[r²SCAN on HSE06 geometries] wurtzite AlN (P6₃mc), chromium dopant on an aluminum site (Cr_Al), charge +1, spin 1, about C3v symmetry, nucleus: N with 1 Cr at 1.89 Å and 3 Al at 1.93 Å, 1.89 Å from the atom with the most spin: quadrupole coupling eQVzz/h of ¹⁴N = 0.85 MHz, net spin on the atom (in its Voronoi cell) = 0.010 electrons